Simulation summary

compound & symmetry & case & theory & remark & result \\
\hline
Cu2ZnSiTe2Se2 & C2 & - & derived from a search for surface states (r²SCAN) & may differ on a face or cut of like energy & surface-to-bulk band gap ratio (semilocal DFT) 100 % \\
Hf6Al2N & Fm-3m & dilute solid solution of osmium & r²SCAN & - & dilute heat of solution of Os -0.57 eV; heat of solution of osmium at its solubility limit 0.96 eV; relaxation volume of the Os solute -3.6 Å3 \\
AgZn2AlSe4 & I-42m & (102) surface & r²SCAN & - & surface energy σ 0.4 J m-2 \\
Ga4V2O9 & C2/m & - & HSE06 & - & formation energy per atom -2.2 eV per atom \\
Lu16Cu15VO48 & P1 & - & r²SCAN+U & - & formation energy per atom -2.3 eV per atom \\
Sc3GeSe2 & Immm & - & r²SCAN+rVV10 & - & V/N 20 A^3/atom \\
Cu5O2(AsO4)2 & P-1 & (110) surface & r²SCAN & - & IP 6.4 eV \\
Y3IrO6 & R-3 & (0001) surface & r²SCAN & may be polar & surface energy σ 1.3 J m-2 \\
PbTiO3 & Amm2 & - & r²SCAN+rVV10 & - & calculated band gap 2.2 eV \\
Cu4AgZn5 & P4/mmm & (110) surface & r²SCAN & - & surface energy σ 1.3 J m-2 \\
orthorhombic CaTiO3 & Pnma & (101) surface & r²SCAN+rVV10 & from the mean of two faces 2.6 eV apart & VBM depth below vacuum (semi-local functional) 5.77 eV; electron affinity at the semilocal level 2.93 eV \\
KNb3O8 & Cmcm & - & DD-r²SCANH with spin-orbit coupling & - & E_g^dir − E_g (DD-r2SCANH) 0.14 eV \\
Mg6In2N & P4/mmm & - & PBEsol & - & formation energy per atom -0.3 eV per atom \\
Y3Co13B2 & P6/mmm & - & r²SCAN & - & V/N 13 A^3/atom \\
Ti3C2P & P63/mmc & (10-10) surface & r²SCAN & - & non-dissociative H2 adsorption energy with the r2SCAN functional -0.15 eV \\
Ag2BeSiTe4 & I-4 & - & r²SCAN & - & r2SCAN high-frequency relative permittivity 9.05 \\